DFT results

crystal & space group & case & theory & remark & true stress at the first instability (by a soft phonon) [GPa] & engineering tensile strain at the first instability [%] \\
\hline
CoAl & Pm-3m & tensile axis ∥ [100], all other σij = 0 & r2SCAN & not checked against measurements; run without spin, though a magnetic state lies lower at the highest stress; approximate; only a few wavevectors were tested & 24.2 & 26.2 \\
Co & P6_3/mmc & constant hydrostatic P = 8 GPa, tension ∥ [0001], other σij relaxed, σ and ε referenced to the state under P alone & PBEsol & not checked against measurements; approximate; only a few wavevectors were tested & 35.9 & 11.2 \\